Simulation summary

amorphous HfO2 between TaN(001) electrodes with 4.8 more O per nm², Hf atom (bonded to 5 O at 2.02 to 2.56 Å and 1 N at 2.29 Å; 2.6 Å into the amorphous HfO2 from the electrode's outer plane) in a stack by LAK ΔSCF on r²SCAN geometries (remark: atoms' shifts narrowly missed their lab check; one small model of the interface; the stack has a lower, rebuilt form; a final state screened by an electron from the metal, up to 1 eV under the poorly screened one; the oxide's binding energies are probably too high) => Hf 4f binding-energy shift from gaseous HfF4 (Fermi-level reference for the solid, vacuum-level reference for the gas) -8.04 eV
monoclinic HfO2(010) between TiN(001) electrodes with 7.5 more O per nm², Hf atom (bonded to 8 O at 2.08 to 2.38 Å; 3.2 Å into the monoclinic HfO2(010) from the electrode's outer plane) in a stack by LAK ΔSCF on r²SCAN geometries (remark: atoms' shifts narrowly missed their lab check; one small model of the interface; the oxide's binding energies are probably too high) => Hf 4f binding-energy shift from gaseous HfF4 (Fermi-level reference for the solid, vacuum-level reference for the gas) -8.29 eV
HfO2/Ge(001), mean line of the regular Hf atoms inside the amorphous HfO2 in a stack by PBEsol ΔSCF on HSE06 geometries (remark: one small model of the interface) => difference of the Hf 4f binding energy from that of gaseous HfF4 (the solid's counted from the valence band maximum of Ge, and the gas's from the vacuum level) -9.17 eV
monoclinic HfO2(010) between W(110) electrodes, Hf atom (bonded to 5 O at 2.03 to 2.33 Å and 2 W at 3.04 to 3.18 Å; 2.6 Å into the monoclinic HfO2(010) from the electrode's outer plane) in a stack by LAK ΔSCF on r²SCAN geometries (remark: atoms' shifts narrowly missed their lab check; one small model of the interface; a final state screened by an electron from the metal, up to 1 eV under the poorly screened one; the oxide's binding energies are probably too high) => Hf 4f binding-energy shift from gaseous HfF4 (Fermi-level reference for the solid, vacuum-level reference for the gas) -9.32 eV
HfO2/SiO2 on Si(001) (model 2), mean line of the regular Hf atoms inside the amorphous HfO2 in a stack by HSE06 ΔSCF (remark: one small model of the interface) => difference of the Hf 4f binding energy from that of gaseous HfF4 (the solid's counted from the valence band maximum of Si, and the gas's from the vacuum level) -8.55 eV
amorphous HfO2 layer contacted on both sides by Pt(111), Hf atom (bonded to 7 O at 2.06 to 2.76 Å; 4.0 Å into the amorphous HfO2 from the electrode's outer plane) in a stack by PBEsol ΔSCF on r²SCAN geometries (remark: atoms' shifts narrowly missed their lab check; one small model of the interface; the stack has a lower, rebuilt form; the oxide's binding energies are probably too high) => Hf 4f binding-energy shift from gaseous HfF4 (Fermi-level reference for the solid, vacuum-level reference for the gas) -9.23 eV
amorphous HfO2 layer contacted on both sides by Ru(0001), Hf atom (bonded to 7 O at 2.01 to 2.30 Å; 5.2 Å into the amorphous HfO2 from the electrode's outer plane) in a stack by PBEsol ΔSCF on r²SCAN geometries (remark: atoms' shifts narrowly missed their lab check; one small model of the interface; the stack has a lower, rebuilt form; the oxide's binding energies are probably too high) => Hf 4f binding-energy shift from gaseous HfF4 (Fermi-level reference for the solid, vacuum-level reference for the gas) -9.22 eV
HfO2/Si(001), mean line of the regular Hf atoms inside the amorphous HfO2 in a stack by r²SCAN ΔSCF on HSE06 geometries (remark: one small model of the interface) => difference of the Hf 4f binding energy from that of gaseous HfF4 (the solid's counted from the valence band maximum of Si, and the gas's from the vacuum level) -8.69 eV
amorphous SiO2 with an orthorhombic Hf0.5Zr0.5O2(100) overlayer, mean line of the regular Hf atoms inside the orthorhombic Hf0.5Zr0.5O2 in a stack by HSE06 ΔSCF (remark: one small model of the interface; the alloy is an ordered stand-in) => difference of the Hf 4f binding energy from that of gaseous HfF4 (the solid's counted from the valence band maximum of orthorhombic Hf0.5Zr0.5O2, and the gas's from the vacuum level) -11.66 eV
Ti3AlC–monoclinic HfO2–Ti3AlC junction with all three layers (001)-oriented, Hf atom (bonded to 5 O at 1.98 to 2.25 Å; 2.7 Å into the monoclinic HfO2(001) from the electrode's outer plane) in a stack by PBEsol ΔSCF on r²SCAN geometries (remark: atoms' shifts narrowly missed their lab check; one small model of the interface; the stack's own moments are left out; a final state screened by an electron from the metal, up to 1 eV under the poorly screened one; the oxide's binding energies are probably too high) => Hf 4f binding-energy shift from gaseous HfF4 (Fermi-level reference for the solid, vacuum-level reference for the gas) -8.99 eV
In-terminated InAs(001) capped with HfO2, mean line of the regular Hf atoms inside the amorphous HfO2 in a stack by HSE06 ΔSCF (remark: one small model of the interface) => Hf 4f binding-energy shift from gaseous HfF4, with the solid referenced to the VBM of InAs and the gas to the vacuum level -9.39 eV
W(001)/o-Hf0.5Zr0.5O2/W(001) capacitor, Hf atom (bonded to 6 O at 2.07 to 2.25 Å; 2.6 Å into the orthorhombic Hf0.5Zr0.5O2 from the electrode's outer plane that the polarization points towards) in a stack by LAK ΔSCF on r²SCAN geometries (remark: atoms' shifts narrowly missed their lab check; one small model of the interface; a final state screened by an electron from the metal, up to 1 eV under the poorly screened one; the oxide's binding energies are probably too high) => Hf 4f binding-energy shift from gaseous HfF4 (Fermi-level reference for the solid, vacuum-level reference for the gas) -8.84 eV